| Compound | Symmetry | Functional | ΔEf [eV/atom] |
|---|---|---|---|
| rubidium tetrafluoroaluminate (RbAlF₄) | No. 123 | PET-MAD-S 1.6 (machine-learned potential) | -3.67 |